First-principles data

Q: What does r2SCAN meta-GGA give for Pt incorporated on the Pd sublattice (Pt_Pd) in tetragonal Ca₃PdAg₂ [P4/mmm] (1 in 4)?
A: The lattice constant a is 3.622 Å, the c is 10.84 Å, the mean dopant-site bond length (CN = 8) is 3.039 Å and the ΔV_atom/V_atom is -0.363 %.

Q: What does rev-vdW-DF2 give for monoclinic Ta₂Nb₂SeS₁₁ [Pm]?
A: The ΔHf is -0.97 eV/atom.

Q: What does DFT-LDA give for a (001) thin film of Pt₆Ni₂Al (about 8 Å thick (on the ordered crystal's own axes))?
A: The electron work function is 5.62 eV.

Q: What does GGA-PBEsol give for the (110) surface of Li2ZnSi [F-43m] (6.3 Å film)?
A: The computed Eg is 0.00 eV.

Q: What does r2SCAN meta-GGA give for monoclinic Pd₅Te₂ (001) [C2/m] (11.8 Å film) (remark: doubtful: a label or description may not fit the structure that was computed)?
A: The γ_surf is 0.72 J m-2.

Q: What does GGA-PBEsol give for monoclinic Y₄Co₂InGa₃ [Cm]?
A: The computed Eg is 0.00 eV.

Q: What does HSE06 hybrid DFT give for a neutral vacant O site (Va_O) (site 2 of 3) in orthorhombic SrCaAl₄O₈ [Imm2] (42-atom cell)?
A: The computed largest spacing between adjacent energy levels near the Fermi level is 3.945 eV and the computed E_LUMO − E_HOMO is 3.945 eV.

Task: estimate the HSE06 hybrid DFT result for neutral B in an interstitial position (Bᵢ) in rhombohedral BaAgZn₂ [R3̄m] (32-atom cell).
Answer: DOS within ~0.4 eV of EF 0.480 states/eV per atom

Q: What does GGA-PBEsol give for a (010) thin film of IrRh₂In₃ (about 13 Å thick ({110} on the underlying cubic axes), with Ga for the outermost In)?
A: The electron work function is 4.84 eV.

Task: estimate the HSE06 hybrid DFT result for a neutral Ga vacancy in MgPd2Ga [P4/mmm] (32-atom cell, from the pure elements) (remark: doubtful: it includes the strain energy of another functional's geometry).
Answer: ΔEf 1.97 eV

Q: What does r2SCAN+rVV10+SOC give for cubic MgTiPtPd [F4̄3m]?
A: The DOS within ~0.4 eV of EF is 0.711 states/eV per atom.

Q: What does r2SCAN meta-GGA give for C15 YbCo₂?
A: The DOS within ~0.4 eV of EF is 2.228 states/eV per atom, the spin polarization ratio near the Fermi energy is -74.60 % and the largest on-site spin moment is 1.726 Bohr magnetons.

Task: estimate the SCAN+rVV10 result for tetragonal Pb₅S₄Se (110) [I4/m] (13.3 Å film).
Answer: computed minimum direct band gap 1.416 eV

Task: estimate the GGA-PBEsol result for rhombohedral Ta₂Mo₅ (101̄1) [R3̄m] (3.8 Å film).
Answer: γ_surf 3.34 J m-2

Task: estimate the r2SCAN meta-GGA result for B19 TiPd (100) [Pmma] (11.3 Å film).
Answer: computed Eg 0.00 eV

Task: estimate the LC-ωPBE result for Ba incorporated on the Sr sublattice (Ba_Sr) in trigonal SrMoF₆ [P312] (1 in 6) (remark: doubtful).
Answer: computed largest spacing between adjacent energy levels near the Fermi level 8.642 eV

Task: estimate the vdW-DF-cx result for rhombohedral PdAl₄Si [R3̄m].
Answer: DOS within ~0.2 eV of EF 0.314 states/eV per atom

Task: estimate the r2SCAN meta-GGA result for Zn substituting for Pt (site 3 of 5) in Mg3Pt12Bi [P4/mmm] (1 in 24).
Answer: energy of substitution -0.59 eV

Task: estimate the GGA-PBEsol result for tetragonal Ba₂TbNbO₆ (100) [I4/m] (8.9 Å film).
Answer: electron affinity (EA) 2.98 eV

Task: estimate the GGA-PBEsol result for Be2Zn2Te3S [Cm].
Answer: effective mass of electrons 0.36 m_e

Task: estimate the GGA-PBEsol result for the (100) surface of InAl4As3Sb2 [C2] (18.8 Å film).
Answer: ionisation energy 5.04 eV

Q: What does PET-MAD-S 1.6 (machine-learned potential) give for monoclinic VMo₂ [C2/m]?
A: The volume per atom is 14.9 A^3/atom.

Q: What does r2SCAN+D3(BJ) give for C54-TiSi₂ (110) (8.2 Å film)?
A: The DOS within ~0.2 eV of EF is 0.539 states/eV per atom.

Q: What does GGA-PBEsol give for hexagonal Nb₂ZnAl₃ (101̄0) [P6₃/mmc] (13.3 Å film)?
A: The γ_surf is 2.05 J m-2.